gas-phase reaction Rh(hfac)3 → Rh(hfac)2 + hfac, hfac: hexafluoroacetylacetonato by PBE0-D3(BJ) => Rh-L bond length in the reactant (L = leaving ligand, bound through O) 1.987 Å, total Wiberg-Mayer bond order to the leaving ligand 0.84, sum of Bader atomic charges over the leaving ligand in the reactant -0.52 e, electronic dissociation energy to unrelaxed fragments 436 kJ/mol